At the GGA-PBEsol level, Zn2HgCdSe4 (P-42m, No. 111) (on the lattice of CdHgZn2S4) shows a calculated E_g^dir of 0.633 eV.